Simulation summary

At the PBEsol level, the (110) facet of orthorhombic La2NiSn4 (Amm2) (6.4 Å film) shows a mean density of states in a window of roughly ±0.2 eV centred on EF of 0.452 states/eV per atom.
According to vdW-DF-cx, hexagonal TaMo3C2N2 (P-6m2) has a mean density of states in a window of roughly ±0.2 eV centred on EF of 0.253 states/eV per atom.
According to r²SCAN, tetragonal MnCoZn2 (I4/mmm) has a mean density of states in a window of roughly ±0.2 eV centred on EF of 0.284 states/eV per atom, a mean Fermi speed of 6.909 10⁵ m/s, a spin polarization P close to the Fermi level of -8.31 % and a maximum atom-resolved spin moment of 3.665 μB.
At the r²SCAN level, the (10-10) facet of hexagonal Mg3RhCu2In3 (P-62m) (13.1 Å film) (remark: doubtful) shows a mean density of states in a window of roughly ±0.2 eV centred on EF of 0.350 states/eV per atom.
According to r²SCAN, tetragonal ScPd5Ag2 (I4/mmm) (remark: doubtful) has a mean density of states in a window of roughly ±0.2 eV centred on EF of 0.467 states/eV per atom.
According to PBEsol, the (10-10) facet of trigonal Ba2Sr7 (P-3m1) (11.6 Å film) has a mean density of states in a window of roughly ±0.2 eV centred on EF of 1.632 states/eV per atom.
At the r²SCAN level, the (100) facet of tetragonal Nb6NiCu (I4/mmm) (4.6 Å film) (remark: doubtful) shows a mean density of states in a window of roughly ±0.2 eV centred on EF of 0.986 states/eV per atom.
According to optB88-vdW, tetragonal VIr8 (I4/mmm) has a mean density of states in a window of roughly ±0.2 eV centred on EF of 0.851 states/eV per atom.
At the PBEsol level, the (10-11) surface of YTi6Sn4 (R-3m) (14.5 Å film) shows a mean density of states in a window of roughly ±0.2 eV centred on EF of 1.235 states/eV per atom.
According to PBEsol, a (010) film of VHf3NbC5 (about 9 Å thick (on the ordered crystal's own axes)) has a mean density of states in a window of roughly ±0.2 eV centred on EF of 0.234 states/eV per atom.
At the r2SCAN+SOC level, the (110) facet of tetragonal LaScAl2 (P4/mmm) (12.5 Å film) shows a mean density of states in a window of roughly ±0.2 eV centred on EF of 0.655 states/eV per atom.
At the PBEsol level, the (100) facet of orthorhombic CaPd2Sn (Pna21) (3.7 Å film) shows a mean density of states in a window of roughly ±0.2 eV centred on EF of 0.576 states/eV per atom.
At the HSE06 level, the (100) facet of monoclinic NiAgZn4 (C2/m) (12.9 Å film) shows a mean density of states in a window of roughly ±0.2 eV centred on EF of 0.197 states/eV per atom.
According to HSE06, the (001) facet of tetragonal Ta2Al (I41/amd) (12.9 Å film) has a mean density of states in a window of roughly ±0.2 eV centred on EF of 0.439 states/eV per atom.
According to HSE06+D3(BJ), a two-dimensional (2D) nanosheet of monoclinic HfTaTi2Se8 (Cm) (2 layers) has a mean density of states in a window of roughly ±0.2 eV centred on EF of 0.281 states/eV per atom.
According to PBEsol, the (110) facet of tetragonal Fe2PtPdNi2 (P4/mmm) (5.6 Å film) has a mean density of states in a window of roughly ±0.2 eV centred on EF of 1.177 states/eV per atom and a maximum atom-resolved spin moment of 3.090 μB.
At the HSEsol level, trigonal HfZrNbS6 (P312) shows a mean density of states in a window of roughly ±0.2 eV centred on EF of 0.389 states/eV per atom.
According to LDA, orthorhombic WMo2Ge6 (Fmmm) has a mean density of states in a window of roughly ±0.2 eV centred on EF of 0.246 states/eV per atom.
According to PBEsol, the (100) facet of tetragonal SrCu2As2 (P4/nmm) (10.6 Å film) has a mean density of states in a window of roughly ±0.2 eV centred on EF of 0.325 states/eV per atom.
According to rev-vdW-DF2, hexagonal ordered Ba0.75Sr0.25 (P-6m2) has a mean density of states in a window of roughly ±0.2 eV centred on EF of 1.585 states/eV per atom and a mean Fermi speed of 1.873 10⁵ m/s.
According to vdW-DF-C09, a two-dimensional (2D) nanosheet of rhombohedral LaBr2 (R3m) (4 layers) has a mean density of states in a window of roughly ±0.2 eV centred on EF of 1.417 states/eV per atom.
According to PBEsol, a slab cut parallel to the (110) plane of Nb3Au2 (about 10 Å thick, with Ta for the outermost Nb) has a mean density of states in a window of roughly ±0.2 eV centred on EF of 0.708 states/eV per atom.
According to MS-PBEl, the (001) facet of monoclinic ordered Zr0.5Ti0.5Sb (P21) (11.0 Å film) has a mean density of states in a window of roughly ±0.2 eV centred on EF of 0.577 states/eV per atom.
According to PBEsol, the (001) facet of MnP-type FeAs (Pnma) (8.9 Å film) (remark: not the ground state; doubtful) has a mean density of states in a window of roughly ±0.2 eV centred on EF of 1.019 states/eV per atom, a spin polarization P close to the Fermi level of -38.83 % and a maximum atom-resolved spin moment of 1.903 μB.
According to optB86b-vdW, the (0001) facet of rhombohedral Ir2CoAl4 (R-3m) (6.6 Å film) has a mean density of states in a window of roughly ±0.2 eV centred on EF of 0.530 states/eV per atom.
At the HSE06 level, a slab cut parallel to the (100) plane of Ir3Co (about 8 Å thick, with Ni for the outermost Co) shows a mean density of states in a window of roughly ±0.2 eV centred on EF of 0.570 states/eV per atom, a spin polarization P close to the Fermi level of -10.04 % and a maximum atom-resolved spin moment of 2.340 μB.
According to HSEsol, orthorhombic Ti3Al (Pmmn) has a mean density of states in a window of roughly ±0.2 eV centred on EF of 0.479 states/eV per atom.
According to r2SCAN+SOC, orthorhombic LaRhSn2 (Cmcm) has a mean density of states in a window of roughly ±0.2 eV centred on EF of 0.448 states/eV per atom.
At the r2SCAN+rVV10 level, the (10-10) surface of MgNi4Ga3 (R-3m) (5.9 Å film) shows a mean density of states in a window of roughly ±0.2 eV centred on EF of 0.586 states/eV per atom.
At the PBEsol level, a slab cut parallel to the (001) plane of ZrGa2Al3 (about 12 Å thick (on the ordered crystal's own axes), with In for the outermost Al) shows a mean density of states in a window of roughly ±0.2 eV centred on EF of 0.357 states/eV per atom.
According to HSE06, the (010) surface of Zr2S3 (C2/m) (16.1 Å film) has a mean density of states in a window of roughly ±0.2 eV centred on EF of 0.334 states/eV per atom.
According to WC, tetragonal Ru2CoCuAl2 (P4/mmm) has a mean density of states in a window of roughly ±0.2 eV centred on EF of 1.073 states/eV per atom.